Calculated properties

- rhombohedral In4P3Sb [R3m, rhombohedral], neutral vacant P site (VP) (site 3 of 3), 32-atom cell, from the pure elements: r2SCAN+D3(BJ) E_f 2.12 eV
- tetragonal Mo2Si [I4/mcm, tetragonal], neutral O in an interstitial position (O_i), 24-atom cell, Si-rich: r2SCAN E_f -0.03 eV